Computed values

compound & space group & functional & unit cell dimension a [Å] & c lattice constant [Å] \\
\hline
Cu$_2$Cr$_3$SbS$_8$ & R$\bar{3}$m & GGA-PBEsol & 6.903 & 17.58 \\